{"formula": "clean RuAl(110)", "case": "surface Ru atom (bonded to 6 Al and 4 Ru, and to I of the adsorbate; level with the adsorbate-free surface's top heavy atom; one of 4 alike) beside intact adsorbed TiI4, coverage 1.00 per nm²", "xc": "RPBE ΔSCF on r²SCAN+rVV10 geometries", "remark": "its lab check passed, but had no case like this; partly dissociated, with a bond stretched by over 18%; at best metastable, as a reacted form is lower", "core-level Ru 3d5/2 binding-energy shift (relative to the substrate's own line) [eV]": 0.02}